Calculated properties

Q: What does DFT-PBEsol give for Sn2SiGe3Se12 (P1, no. 1)?
A: The mean electron mass is 0.23 m_e.

Task: estimate the TASK result for ZnAl2SiAs4 (I-42m, no. 121) (remark: doubtful).
Answer: mean electron mass 0.34 m_e

Q: What does DFT-r2SCAN give for orthorhombic zinc tin nitride (Pna21, no. 33)?
A: The mean electron mass is 0.07 m_e.

Q: What does DFT-PBEsol give for In2SnGeO7 (Cm, no. 8)?
A: The mean electron mass is 0.22 m_e.

Task: estimate the DFT-HSE06 result for Al3GaPAs2Sb (P1, no. 1).
Answer: mean electron mass 0.22 m_e

Task: estimate the r2SCAN+rVV10 result for GaB2N3 (Amm2, no. 38).
Answer: mean electron mass 0.56 m_e

Task: estimate the rev-vdW-DF2 result for Al2Si2TeSe (P2/m, no. 10) (remark: doubtful).
Answer: mean electron mass 0.40 m_e

Task: estimate the DFT-r2SCAN result for Ca2ZnCdAs2 (P2/m, no. 10).
Answer: mean electron mass 0.32 m_e

Task: estimate the DFT-HSE06 result for Sr2SiO4 (I4/mmm).
Answer: mean electron mass 0.53 m_e

Task: estimate the rev-vdW-DF2 result for BaSrBi4O8 (Cm, no. 8).
Answer: mean electron mass 0.45 m_e

Task: estimate the AM05 result for La3LuAl4O12 (Im-3m).
Answer: mean electron mass 0.51 m_e

Q: What does DFT-PBEsol give for Na2CdSiS4 (I-42m, no. 121)?
A: The mean electron mass is 0.29 m_e.